Calculated properties

La4Al (space group #87) was studied in r2SCAN, where its absorptive part of the interband relative permittivity at 3 eV equals 9.1 and its absorptive part of the interband relative permittivity at 5 eV equals 4.5. CaLaPt2 (space group #38) was studied in r2SCAN, where its electron occupation of the 5d subshell per lanthanum atom equals 2.1, its occupied La 5d band center relative to the Fermi level equals -2.97 eV, its electron occupation of the 4f subshell per lanthanum atom equals 0.2, its occupied La 4f band center relative to the Fermi level equals -2.51 eV, its electron occupation of the 5d subshell per platinum atom equals 9.2 and its occupied Pt 5d band center relative to the Fermi level equals -3.17 eV. Within r2SCAN+U, AcAl2CrO6 (space group #15) is found to have a convex hull distance ΔE_hull of 44 meV/atom, a volumetric mass density of 5.84 g/cm³ and a formation energy with SOC of -3.252 eV per atom. Within r2SCAN, LaOTeSe2 (space group #129) (remark: metallic, and in good metals electrons carry most of the heat) is found to have a bulk-to-shear modulus ratio of 2.19, a longitudinal sound velocity v_L of 4.11 km/s, a S-wave velocity V_S of 2.19 km/s, an average elastic wave velocity v_m of 2.45 km/s, a θ_Debye of 253 K and a κ_ph,min of 0.57 W m-1 K-1. Ba2AuAl4Si3 (space group #115) was studied in r2SCAN, where its electric field gradient V_zz at Ba equals 3.07 ×10²¹ V/m², its η_Q(Ba) equals 0.85, its abs(C_Q) for Ba equals 17.5 MHz and its highest-frequency Ba NQR line equals 9.78 MHz. Within r2SCAN, TiNb2Ge (space group Cmcm) is found to have an electric field gradient V_zz at Ti of -4.15 ×10²¹ V/m², a η_Q(Ti) of 0.35, an abs(C_Q) for Ti of 24.8 MHz, a highest-frequency Ti NQR line of 5.25 MHz, an electric field gradient V_zz at Ge of -4.91 ×10²¹ V/m² and a η_Q(Ge) of 0.84. SnTa(PO4)3 (space group #161) was studied in r2SCAN shifted to the HSE06 gap, where its lowest photon energy with direct absorption coefficient α_dir ≥ 1 μm⁻¹ equals 5.67 eV, its calculated absorption threshold measured from the band-gap energy equals 0.11 eV, its lowest photon energy with direct absorption coefficient α_dir ≥ 10 μm⁻¹ equals 5.98 eV, its coefficient of direct absorption for 589 nm light equals 0.00 per μm and its ideal PCE at 0.5 μm absorber thickness (direct transitions only) equals 0.0 %. Ba2Mn2TiSi2O9(PO4) (space group P-1) was studied in r2SCAN+U, where its calculated band gap E_g equals 0.57 eV. Within r2SCAN, MgZr4Ag (space group #123) is found to have an elastic constant C11 of 133 GPa, an elastic constant C12 of 24.8 GPa, an elastic constant C13 of 67.1 GPa, an elastic constant C33 of 77.9 GPa, an elastic constant C44 of 55.9 GPa and an elastic constant C66 of 15.3 GPa. Sr5Zn4Al (space group #123) was studied in r2SCAN, where its real relative permittivity (n² − k²) at 633 nm equals -6.9 and its imaginary permittivity ε″ at 633 nm equals 13. Within r2SCAN+U, VP2O7 (space group P21) is found to have a hole effective mass at 18 degrees from the direction perpendicular to the bc plane of 4.0 m_0, a hole effective mass along [010] of 4.8 m_0 and an effective mass of holes at 18° to the c-axis of 7.8 m_0. Nb12PtAl3 (space group #47) was studied in r2SCAN, where its minimum Nb–Nb interatomic distance equals 2.49 Å, its d_NN(Nb–Al) equals 2.86 Å and its d_NN(Nb–Pt) equals 2.87 Å. CuIn (space group C2/m) was studied in r2SCAN, where its Fermi-level density of states equals 0.24 per eV per atom. Within r2SCAN, MoCrAl (space group #107) is found to have a volume-normalized absorption cross section of a small nanosphere in water (400–700 nm) of 8.6 μm²/μm³ and a volume-normalized absorption cross section of a small nanosphere in water (700–1350 nm) of 2.9 μm²/μm³. Within r2SCAN+rVV10, UHICl (space group R3m) is found to have a mean Bader atomic volume of uranium of 20.6 Å^3, a mean Bader atomic volume of hydrogen of 7.6 Å^3, a mean Bader atomic volume of iodine of 40.8 Å^3 and a mean Bader atomic volume of chlorine of 29.9 Å^3. Within r2SCAN, Zn4Al3 (space group C2/m) is found to have a real relative permittivity (n² − k²) at 633 nm of -41 and an imaginary permittivity ε″ at 633 nm of 37. Within r2SCAN+rVV10, Y3Te2S (space group #139) is found to have a mean Bader atomic volume of yttrium of 17.0 Å^3, a mean Bader atomic volume of tellurium of 39.1 Å^3 and a mean Bader atomic volume of sulfur of 29.9 Å^3. Within r2SCAN shifted to the HSE06 gap with spin–orbit coupling, Rb3HPo (space group #221) is found to have a n(0) of 2.06, a high-frequency dielectric constant of 4.24, a refractive index at a wavelength of 589 nm of 2.29, a lowest photon energy with direct absorption coefficient α_dir ≥ 1 μm⁻¹ of 2.34 eV, a calculated absorption threshold measured from the band-gap energy of 0.03 eV and a lowest photon energy with direct absorption coefficient α_dir ≥ 10 μm⁻¹ of 2.98 eV. ZrNiGa (space group #189) was studied in r2SCAN, where its unscreened plasma frequency equals 2.86 eV, its √⟨v_F²⟩ equals 4.15 ×10⁵ m/s, its resistivity–mean free path product (ρλ) equals 25.2 ×10⁻¹⁶ Ω m², its minimum plasma energy ħω_p equals 0.89 eV, its ω_p,max equals 4.80 eV and its ρ × λ (best axis) equals 9.07 ×10⁻¹⁶ Ω m². KZr2Te6 (space group Amm2) was studied in r2SCAN+rVV10, where its ΔE_f equals -0.97 eV per atom. AgIn2Ga2 (space group P4/mbm) was studied in r2SCAN, where its real relative permittivity (n² − k²) at 633 nm equals -33 and its imaginary permittivity ε″ at 633 nm equals 21. TiNbZnSn (space group #47) was studied in r2SCAN, where its electron occupation of the 3d subshell per titanium atom equals 3.0, its occupied Ti 3d band center relative to the Fermi level equals -1.60 eV, its electron occupation of the 4d subshell per niobium atom equals 4.7, its occupied Nb 4d band center relative to the Fermi level equals -2.02 eV, its electron occupation of the 3d subshell per zinc atom equals 9.9 and its occupied Zn 3d band center relative to the Fermi level equals -7.61 eV. Within r2SCAN, Pt2CuGe (space group #63) is found to have a width of the photon-energy range with hyperbolic dispersion of 0.00 eV and a mean imaginary part of the interband dielectric function from 800 to 2500 nm of 30. Within r2SCAN+U+rVV10, NH4FeCl4 (space group I41/a) is found to have a volume per atom of 17.5 Å3/atom. Within r2SCAN, ZrCo2SiC (space group #63) is found to have an average net Bader charge per Zr atom of 1.86 e, an average net Bader charge per Co atom of -0.25 e, an average net Bader charge per Si atom of 0.11 e and an average net Bader charge per C atom of -1.47 e. Within r2SCAN, Sc4BiSb2As (space group #10) is found to have an elastic constant C11 of 127 GPa, an elastic constant C12 of 40.1 GPa, an elastic constant C13 of 52.0 GPa, an elastic constant C22 of 126 GPa, an elastic constant C23 of 52.1 GPa and an elastic constant C33 of 115 GPa. Within r2SCAN, TiMnNi2Ir2Al2 (space group #115) is found to have an unscreened plasma frequency of 4.22 eV, a √⟨v_F²⟩ of 4.84 ×10⁵ m/s, a resistivity–mean free path product (ρλ) of 13.9 ×10⁻¹⁶ Ω m², a minimum plasma energy ħω_p of 3.50 eV, an ω_p,max of 5.37 eV and a ρ × λ (best axis) of 8.52 ×10⁻¹⁶ Ω m². Within r2SCAN, Ba3Au2Ge2 (space group #71) is found to have a mean imaginary part of the interband dielectric function from 800 to 2500 nm of 18. Within r2SCAN+rVV10, InGaZrBr6 (space group #163) is found to have an electron occupation of the 4d subshell per zirconium atom of 2.5, an electron occupation of the 4p subshell per bromine atom of 5.3 and an occupied Br 4p band centre relative to the VBM of -2.86 eV. Within r2SCAN, NaLuPd6O8 (space group Pm-3) is found to have a mean Bader atomic volume of sodium of 8.0 Å^3, a mean Bader atomic volume of lutetium of 11.3 Å^3, a mean Bader atomic volume of palladium of 14.5 Å^3 and a mean Bader atomic volume of oxygen of 10.4 Å^3. Nb2Se3S (space group #156) was studied in r2SCAN+rVV10, where its volume per atom equals 21.6 Å3/atom. Within r2SCAN+rVV10, C11H12N4O (space group #15) is found to have a d_NN(H–N) of 1.01 Å, a d_NN(C–H) of 1.08 Å, a d_NN(C–O) of 1.26 Å, a d_NN(C–N) of 1.33 Å and a minimum C–C interatomic distance of 1.38 Å.